Simulation summary

According to r2SCAN+U on a learned potential's paths, Ba migration by the vacancy mechanism in BaMn2O(PO4)2 (space group C2) (charge: 2, path: the easiest) has a migration barrier Em of 2.13 eV.
At the r2SCAN on a learned potential's paths level, Al diffusion via vacancies in D022 tantalum trialuminide (space group I4/mmm) (path: the easiest) shows a migration barrier Em of 1.19 eV.
According to r²SCAN, Na diffusion via vacancies in rock salt sodium bromide (-1 charge state) has a migration energy for a single jump over the shortest distance (4.21 Å) of 0.60 eV.
According to r²SCAN, H hopping between interstitial positions in β-trisilicon tetranitride (space group P63/m) (+1 charge state) has an Em along [0 0 1] of 1.22 eV and a three-dimensional diffusion barrier (upper limit) of 1.82 eV.
At the RPA+ on HSE06's orbitals level, La diffusion via vacancies in hexagonal lanthanum sesquioxide (-3 charge state) (remark: not checked against measurements) shows a 2NN hop barrier (d = 3.85 Å) of 1.69 eV.
At the r²SCAN level, Pd hopping between interstitial positions in orthorhombic yttrium(III) fluoride (space group Pnma) (+2 charge state, unpaired electrons: 2) (remark: If the spin changes on the way, to 0 unpaired electrons, the barrier in HSE06 could be as low as 1.63 eV) shows an Em along [0 1 0] of 1.78 eV and a three-dimensional diffusion barrier (upper limit) of 2.15 eV.
According to r²SCAN, Vac(Al)-mediated In(Al) diffusion in θ-aluminum(III) oxide (space group C2/m) (-3 charge state) has an Em along [0 1 0] of 2.50 eV, a (1 0 0) in-plane migration barrier (upper bound) of 3.06 eV and a three-dimensional diffusion barrier (upper limit) of 3.15 eV.
At the HSE level, Mn hopping between interstitial positions in bulk 2H-tungsten(IV) selenide (space group P63/mmc) (+2 charge state, unpaired electrons: 5) shows a migration energy barrier Em parallel to the (0 0 1) plane of 0.79 eV.
According to RPA+ on HSE06's orbitals, Cu migration by the interstitial mechanism in CaF2 (fluorite-type, charge +1) (remark: r2SCAN's value in the smaller cell, where this and the later corrections are taken, differs from the larger cell's by 0.27 eV; this method missed its lab check) has an Em (3D) of 1.59 eV.
According to r²SCAN, W migration by the interstitial mechanism in InP (space group F-43m) (zinc-blende, charge +1, unpaired electrons: 1) (remark: The search reached its limit of time before it had tried every likely hop, so a lower path is likelier than usual; If the spin changes on the way, to 3 unpaired electrons, the barrier in r2SCAN could be as low as 0.95 eV; If the spin changes on the way, to 3 unpaired electrons, the barrier in HSE06 could be as low as 0.78 eV) has an Em (3D) of 1.17 eV.
At the RPA+ on HSE06's orbitals level, F migration by the vacancy mechanism in RbF (rock-salt, charge +1) shows a migration energy for a single jump over the shortest distance (3.99 Å) of 0.65 eV.
According to RPA+ on HSE06's orbitals, Au migration by the interstitial mechanism in SiGe (ordered zinc-blende, charge +1) has an Em (3D) of 0.30 eV.
According to HSE, Ni hopping between interstitial positions in orthorhombic disilicon dinitride oxide (neutral) (remark: this method missed its lab check) has an Em along [0 0 1] of 0.61 eV.
At the RPA+ on r2SCAN's orbitals level, P hopping between interstitial positions in zircon-type hafnium(IV) silicate (+5 charge state) (remark: r2SCAN's barrier changed by -0.31 eV from the smaller supercell to the larger, so it may not be converged in the cell's size; In r2SCAN a form with the displaced host atom further from the guest, or the host further rearranged, lies up to 0.6 eV below the lowest compact form; this method missed its lab check) shows an Em along [0 0 1] of 1.45 eV.
According to HSE, V migration by the interstitial mechanism in SiC (space group F-43m) (3C, charge +2, unpaired electrons: 3) (remark: If the spin changes on the way, to 1 unpaired electrons, the barrier in r2SCAN could be as low as 2.49 eV; If the spin changes on the way, to 1 unpaired electrons, the barrier in HSE06 could be as low as 2.58 eV) has an Em (3D) of 2.88 eV.
According to HSE, Vac(Zn)-mediated Li(Zn) diffusion in zinc blende ZnSe (space group F-43m) (-3 charge state) (remark: The guest and the vacancy have formal charges of one sign, so they may repel, and be kept together only by the definition) has an Em (3D) of 1.18 eV and a maximum E_saddle among steps that move the dopant of 0.51 eV.